When Li2N8Pd2PtS (C2/m) is calculated with PBE, the average distance d_avg from Pd to the 6 nearest atoms is 2.074 angstrom and the average distance d_avg from Pt to the 6 nearest atoms is 2.044 angstrom.

We ran PBEsol on Pd4PtSr (Cmmm) and found that its average distance d_avg from Pd to the 6 nearest atoms is 2.679 angstrom.

When PdPtSe4 (P21/c) is calculated with PBEsol, the average distance d_avg from Pd to the 6 nearest atoms is 2.557 angstrom and the average distance d_avg from Pt to the 6 nearest atoms is 2.534 angstrom.

When Li2N8PdPt2S (C2/m) is calculated with PBE, the average distance d_avg from Pd to the 6 nearest atoms is 2.081 angstrom and the average distance d_avg from Pt to the 6 nearest atoms is 2.053 angstrom.